DFT results

1. Pt$_3$Fe$_2$Ni (Pmm2, no. 25), in the unit cell of Mn$_3$Fe$_2$Ni: DFT-PBE mean density of states in a window of roughly ±0.2 eV centred on E$_F$ 1.065 states/eV per atom, electron spin polarization in an energy window around E$_F$ 26.80 %, maximum site-projected spin moment 1.960 Bohr magnetons